{"compound": "ordered TaSnS3.5Se0.5", "space_group": "P3m1", "system": "-1.5% uniaxial strain along [11-20]", "method": "rVV10", "minimum optical phonon frequency ω_min at the Γ point (imaginary modes negative) [cm-1]": 17.40}
{"compound": "gold silicide (AuSi)", "space_group": "Immm", "system": "on the lattice of CuSi", "method": "r2SCAN", "remark": "without LO-TO splitting", "maximum zone-center phonon frequency (no LO-TO splitting) [cm-1]": 610}